HSE06+D3 predicts that (NO2)8Cu(PF6)7F6 in Cmmm, No. 65 has a V/N of 12.5 Å³ per atom.

r2SCAN+rVV10 predicts that MgCd2Te3 in Cmc21, No. 36 has a modulus of rigidity (G) of 13 GPa and an E of 35 GPa.

r2SCAN+rVV10 gives Mg8Hg3NbTe12 in P1, No. 1 a density of 4.96 g cm⁻³, a formation energy with respect to competing phases of 122 meV per atom and an E_coh per atom of 2.89 eV atom⁻¹.

r²SCAN gives iron hemiboride (Fe2B) in P-62m, No. 189 a ΔH_f of -0.17 eV atom⁻¹. Measurements on Fe2B (I4/mcm) find a formation enthalpy of -71.13 kJ/mol (298 K).